With LDA, we obtain for a neutral Zr vacancy (next to 3 C and 3 N) in ScZr2CN2 in P3m1 (24-atom cell, from the pure elements) (remark: doubtful: it includes the strain energy of another functional's geometry) a defect formation enthalpy ΔHf of 7.8 eV.